Computed values

compound; space group; case; expt.; functional; remark; result
Be2ZnSe2Te; I-4m2, tetragonal; -; -; SevenNet-0 (machine-learned potential); -; "G_VRH 27.10 GPa; E_VRH 71.81 GPa; elastic modulus C11 110.2 GPa; elastic modulus C12 40.78 GPa; elastic modulus C13 55.24 GPa; elastic modulus C33 92.35 GPa"
PtNi15; P-6m2, hexagonal; -; -; EAM (force field); -; "G_VRH 73.40 GPa; E_VRH 192.7 GPa; elastic modulus C11 309.2 GPa; elastic modulus C12 151.1 GPa; elastic modulus C13 92.67 GPa; elastic modulus C33 266.1 GPa"
B2GaAl2N5; I-4m2, tetragonal; -; -; PET-OMat-S+D3(BJ) (machine-learned potential); -; "G_VRH 159.0 GPa; E_VRH 391.9 GPa; elastic modulus C11 503.7 GPa; elastic modulus C12 44.22 GPa; elastic modulus C13 162.7 GPa; elastic modulus C33 455.0 GPa"
Pb3SnTe4; Cmmm, orthorhombic; -; -; MACE-MPA-0 (machine-learned potential); -; "G_VRH 20.35 GPa; E_VRH 51.83 GPa; isotropic Poisson ratio (VRH) 0.274; polycrystalline longitudinal sound velocity 2.957 km/s; isotropic aggregate VS 1.651 km/s; Debye characteristic temperature from elastic data 167.7 K"
TiTaCr4; F-43m, cubic; -; -; SevenNet-0 (machine-learned potential); -; "G_VRH 34.41 GPa; E_VRH 98.29 GPa; elastic modulus C11 268.5 GPa; elastic modulus C12 206.9 GPa; elastic modulus C44 37.07 GPa; isotropic Poisson ratio (VRH) 0.428"
Au2CuIn; I-4m2, tetragonal; -; -; PET-OMAD-S (machine-learned potential); -; "G_VRH 20.39 GPa; E_VRH 58.02 GPa; energy difference ΔE with respect to the Pmmn phase 6.68 meV/atom; isotropic Poisson ratio (VRH) 0.422; polycrystalline longitudinal sound velocity 3.248 km/s; isotropic aggregate VS 1.191 km/s"
Pt6Mn5Al; C2/m; -; -; MACE-MPA-0 (machine-learned potential); not the ground state; "G_VRH 58.89 GPa; E_VRH 157.1 GPa; isotropic Poisson ratio (VRH) 0.333; polycrystalline longitudinal sound velocity 4.183 km/s; isotropic aggregate VS 2.091 km/s; Debye characteristic temperature from elastic data 282.4 K"
RbAlBiH; R3m, rhombohedral; -; -; DFT-r2SCAN; -; "G_VRH 15.53 GPa; E_VRH 38.57 GPa; elastic modulus C11 56.53 GPa; elastic modulus C12 20.75 GPa; elastic modulus C13 8.68 GPa"
Ba2LaSbO6; P4/mmm, tetragonal; -; -; MACE-MPA-0 (machine-learned potential); -; "G_VRH 50.76 GPa; E_VRH 130.5 GPa; elastic modulus C11 191.5 GPa; elastic modulus C12 56.87 GPa; elastic modulus C13 51.57 GPa; elastic modulus C33 209.1 GPa"
CsGdSeS; P2/m, monoclinic; -; -; DFT-HSE06; -; "G_VRH 23.42 GPa; E_VRH 58.42 GPa; highest spin magnetic moment among all atomic sites 7.027 μ_B; isotropic Poisson ratio (VRH) 0.247; polycrystalline longitudinal sound velocity 3.643 km/s; isotropic aggregate VS 2.111 km/s"
Ga2BNAs2; P3m1, trigonal; -; -; PET-OMat-S (machine-learned potential); -; "G_VRH 54.23 GPa; E_VRH 136.3 GPa; elastic modulus C11 152.8 GPa; elastic modulus C12 49.20 GPa; elastic modulus C13 57.82 GPa; elastic modulus C33 221.8 GPa"
ferric oxide; Ia-3, cubic; -; "Fe2O3 (R-3c): shear modulus 91 GPa; Fe2O3 (hematite, R-3c): Young's modulus 200 GPa (approximate), Poisson's ratio 0.308 (polycrystal, 298 K, ultrasonic interferometry)"; MACE-MPA-0 (machine-learned potential); -; "G_VRH 65.74 GPa; E_VRH 174.1 GPa; elastic modulus C11 267.6 GPa; elastic modulus C12 113.4 GPa; elastic modulus C44 59.08 GPa; isotropic Poisson ratio (VRH) 0.324"
NaCaLuF6; P3, trigonal; -; -; PET-MAD-S 1.6 (machine-learned potential); -; "G_VRH 48.45 GPa; E_VRH 122.5 GPa; elastic modulus C11 146.5 GPa; elastic modulus C12 53.32 GPa; elastic modulus C13 58.17 GPa; elastic modulus C33 147.5 GPa"
MgTaOs2; P4/mmm, tetragonal; -; -; SevenNet-0 (machine-learned potential); doubtful: it relaxed to a cell whose proportions differ from the given one's by over 8%; "G_VRH 50.85 GPa; E_VRH 139.1 GPa; elastic modulus C11 242.5 GPa; elastic modulus C12 150.0 GPa; elastic modulus C13 143.7 GPa; elastic modulus C33 224.0 GPa"
CdZn4S3Se2; I-4m2, tetragonal; -; -; Stillinger-Weber (force field); -; "G_VRH 27.94 GPa; E_VRH 74.53 GPa; elastic modulus C11 120.5 GPa; elastic modulus C12 47.80 GPa; elastic modulus C13 57.97 GPa; elastic modulus C33 104.6 GPa"
Ti5In2Sn; I4/mmm, tetragonal; -; -; SevenNet-l3i5 (machine-learned potential); -; "G_VRH 24.62 GPa; E_VRH 68.43 GPa; elastic modulus C11 119.0 GPa; elastic modulus C12 93.28 GPa; elastic modulus C13 93.74 GPa; elastic modulus C33 132.6 GPa"
Cu2MnSiS3Se; Cm; on the lattice of Cu2CdSiS3Se; -; MACE-MPA-0 (machine-learned potential); -; "G_VRH 25.13 GPa; E_VRH 65.29 GPa; isotropic Poisson ratio (VRH) 0.299; polycrystalline longitudinal sound velocity 4.740 km/s; isotropic aggregate VS 2.539 km/s; Debye characteristic temperature from elastic data 308.4 K"
ordered Sn0.5Si6.5Pb; P-42m, tetragonal; -; -; DFT-PBEsol; -; "G_VRH 44.70 GPa; E_VRH 112.0 GPa; elastic modulus C11 120.0 GPa; elastic modulus C12 53.62 GPa; elastic modulus C13 53.35 GPa; elastic modulus C33 120.9 GPa"
ZrAu8; I4/mmm, tetragonal; -; -; MACE-MPA-0 (machine-learned potential); -; "G_VRH 22.32 GPa; E_VRH 63.33 GPa; elastic modulus C11 158.2 GPa; elastic modulus C12 108.7 GPa; elastic modulus C13 121.0 GPa; elastic modulus C33 149.7 GPa"
CoNiV2P4; P-3m1, trigonal; -; -; SevenNet-l3i5 (machine-learned potential); -; "G_VRH 69.74 GPa; E_VRH 187.0 GPa; elastic modulus C11 235.5 GPa; elastic modulus C12 134.6 GPa; elastic modulus C13 191.6 GPa; elastic modulus C33 358.4 GPa"
TaNbRu3; Cmmm, orthorhombic; -; -; PET-MAD-S 1.6 (machine-learned potential); -; "G_VRH 82.13 GPa; E_VRH 216.9 GPa; highest Γ-point phonon frequency of the simulation cell 255.5 cm-1; energy difference ΔE with respect to the Cmcm ordered configuration -0.230 meV/atom; isotropic Poisson ratio (VRH) 0.321; polycrystalline longitudinal sound velocity 5.045 km/s"
CdIn4Sb4Se; R3m; -; -; PET-MAD-S 1.6 (machine-learned potential); -; "G_VRH 19.36 GPa; E_VRH 50.55 GPa; elastic modulus C11 74.38 GPa; elastic modulus C12 29.62 GPa; elastic modulus C13 25.84 GPa; elastic modulus C33 77.73 GPa"
Sr2LuInTe4; P2/m, monoclinic; -; -; PET-OMat-S (machine-learned potential); -; "G_VRH 20.41 GPa; E_VRH 50.55 GPa; isotropic Poisson ratio (VRH) 0.238; polycrystalline longitudinal sound velocity 3.213 km/s; isotropic aggregate VS 1.884 km/s; Debye characteristic temperature from elastic data 189.7 K"
titanite-type CaSi2O5; -; -; -; DFT-PBEsol; -; "G_VRH 70.11 GPa; E_VRH 185.0 GPa; isotropic Poisson ratio (VRH) 0.319; polycrystalline longitudinal sound velocity 8.538 km/s; isotropic aggregate VS 4.398 km/s"
Co2WAl3; P-4m2, tetragonal; -; -; MACE-MPA-0 (machine-learned potential); -; "G_VRH 54.34 GPa; E_VRH 144.7 GPa; elastic modulus C11 234.1 GPa; elastic modulus C12 105.9 GPa; elastic modulus C13 94.96 GPa; elastic modulus C33 227.3 GPa"
Li2ZnBr2I2; P1; -; -; PET-MAD-S 1.6 (machine-learned potential); -; "G_VRH 6.64 GPa; E_VRH 17.26 GPa; isotropic Poisson ratio (VRH) 0.298; polycrystalline longitudinal sound velocity 2.473 km/s; isotropic aggregate VS 1.325 km/s; Debye characteristic temperature from elastic data 140.4 K"
Ca4Zn2N2AsP; Pm, monoclinic; -; -; MACE-MPA-0+D3(BJ) (machine-learned potential); -; "G_VRH 37.90 GPa; E_VRH 96.48 GPa; isotropic Poisson ratio (VRH) 0.273; polycrystalline longitudinal sound velocity 5.617 km/s; isotropic aggregate VS 3.138 km/s; Debye characteristic temperature from elastic data 394.4 K"
NiAu5; P2/m, monoclinic; -; -; EAM (force field); -; "G_VRH 34.37 GPa; E_VRH 96.50 GPa; isotropic Poisson ratio (VRH) 0.404; polycrystalline longitudinal sound velocity 3.442 km/s; isotropic aggregate VS 1.383 km/s; Debye characteristic temperature from elastic data 184.8 K"
Ir8Ni; I4/mmm, tetragonal; -; -; PET-OMat-S (machine-learned potential); -; "G_VRH 184.2 GPa; E_VRH 462.6 GPa; elastic modulus C11 574.6 GPa; elastic modulus C12 159.6 GPa; elastic modulus C13 212.9 GPa; elastic modulus C33 518.3 GPa"
In5MnPt6; Immm; -; -; SevenNet-0 (machine-learned potential); doubtful: it relaxed to a cell whose proportions differ from the given one's by over 8%; "G_VRH 10.54 GPa; E_VRH 30.89 GPa; isotropic Poisson ratio (VRH) 0.466; polycrystalline longitudinal sound velocity 3.411 km/s; isotropic aggregate VS 0.863 km/s; Debye characteristic temperature from elastic data 112.8 K"
La3Cu7Pd2; R-3m, rhombohedral; -; -; PET-OMat-S (machine-learned potential); -; "G_VRH 25.00 GPa; E_VRH 68.55 GPa; elastic modulus C11 121.7 GPa; elastic modulus C12 77.36 GPa; elastic modulus C13 65.59 GPa; elastic modulus C33 137.9 GPa"
C4H5NO4Te; P-1, triclinic; -; -; rVV10; -; "G_VRH 5.79 GPa; E_VRH 15.17 GPa; isotropic Poisson ratio (VRH) 0.310"